First-principles data

Pt2Ni (space group Cmcm) by r2SCAN+SOC -> Ni orbital moment for magnetization along the b axis 0.007 Bohr magnetons, Ni orbital moment for magnetization along the c axis 0.002 Bohr magnetons
Sn3AgHf5 (space group P63/mcm) by r2SCAN -> real permittivity ε′ at 633 nm 1.7
Y2CaP (space group R-3m) by r2SCAN+rVV10 -> ηQ(Ca) 0.00, ηQ(Y) 0.00, ηQ(P) 0.00
Ga2IrNiCa (space group I-4m2), Mössbauer hyperfine parameters of 193Ir by r2SCAN -> Mössbauer quadrupole splitting of iridium 0.43 mm/s, EFG tensor eigenvalue Vzz for Ir 2.80 ×10²¹ V/m², ηQ(Ir) 0.00
Ag2GeTeS2 (space group Imm2), interstitial hydrogen atom (H_{i}) by HSE06 (remark: further charges may be stable) -> (+/-) transition level above the valence band 0.88 eV, (+/-) transition level below the conduction band 0.10 eV
CoP2O6 (cobalt metaphosphate) (space group C2/c), 600 K by r2SCAN+U -> phonon frequency at 50% of cumulative κ_lat (grain size 100 nm) 76 cm⁻¹, phonon frequency at 90% of cumulative κ_lat (grain size 100 nm) 553 cm⁻¹
Ag2Pt2Pd5 (space group P-1) by r2SCAN -> EFG tensor eigenvalue Vzz for Pt -3.68 ×10²¹ V/m², ηQ(Pt) 0.20
Ir3AcGe2 (space group P6/mmm), Mössbauer hyperfine parameters of 193Ir by r2SCAN -> Mössbauer quadrupole splitting of iridium -1.36 mm/s, EFG tensor eigenvalue Vzz for Ir -8.28 ×10²¹ V/m², ηQ(Ir) 0.65
Y3NiTe (space group C2/m) by r2SCAN+rVV10 -> EFG tensor eigenvalue Vzz for Ni -7.39 ×10²¹ V/m², ηQ(Ni) 0.27, absolute value of the nuclear quadrupole coupling constant of nickel 28.9 MHz, highest pure quadrupole resonance frequency of nickel 14.7 MHz, EFG tensor eigenvalue Vzz for Te -5.33 ×10²¹ V/m², ηQ(Te) 0.95
ZnIr2La2 (space group C2/c), Mössbauer hyperfine parameters of 193Ir by r2SCAN -> Mössbauer quadrupole splitting of iridium -6.17 mm/s, EFG tensor eigenvalue Vzz for Ir -35.4 ×10²¹ V/m², ηQ(Ir) 0.91
ZnO (zinc(II) oxide) (space group P3m1) by r2SCAN+SOC (remark: The undoped crystal's own electrons and holes change the coefficient by 10 μV/K or more up to 10¹⁸ per cm³ at 900 K, and the second set's often at heavier doping and lower temperature too. Those values hang on the gap, and on giving electrons and holes the same relaxation time. r2SCAN usually makes a gap too narrow. HSE06 gives these bands a gap of 2.44 eV) -> σaa/τ at zero doping and T = 600 K 0.00011 ×10¹⁸ per Ω m s, undoped conductivity σ along lattice vector c divided by scattering time τ at 600 K 0.00010 ×10¹⁸ per Ω m s
IrCuSr3O6 (space group C2/c), Mössbauer hyperfine parameters of 193Ir by r2SCAN -> Mössbauer quadrupole splitting of iridium -4.68 mm/s, EFG tensor eigenvalue Vzz for Ir -28.9 ×10²¹ V/m², ηQ(Ir) 0.55
full-Heusler InCrCo2 by r2SCAN+SOC -> orbital magnetic moment of cobalt with spins along [1 1 −1] 0.046 Bohr magnetons, orbital magnetic moment of chromium with spins along [1 1 −1] -0.007 Bohr magnetons, orbital magnetic moment of chromium with spins along [1 −1 0] -0.016 Bohr magnetons
amorphous LaAlO3, interstitial Cl, mean over sites by HSE06 (remark: this method missed its lab check; a learned potential made the glass) -> vertical CTL (0 → -1) vs. VBM 3.00 eV, unrelaxed charge transition level, energy below E_CBM, 0 → -1 in the 0 geometry 2.27 eV
tetragonal PbTiO3(210) with a pyrite-type PtAs2(100) overlayer by r2SCAN+rVV10 with HSE06 band edges -> valence band discontinuity ΔEv (positive if higher in PtAs2) 1.63 eV, conduction band discontinuity ΔEc (positive if higher in PtAs2) -0.57 eV
shcherbinaite (vanadia), electron carriers by HSE06+SOC -> S at carrier concentration 1e+20 cm⁻³ and T = 300 K -255 uV/K, S at carrier concentration 1e+21 cm⁻³ and T = 300 K -95 uV/K